{"compound": "NaLi2Sb", "space_group": "Fm-3m, no. 225", "system": "(1 1 0) surface plane, thickness t = 16.7 Å", "method": "HISS+SOC", "remark": "doubtful: it includes the strain energy of another functional's geometry", "surface energy [J m-2]": 0.51}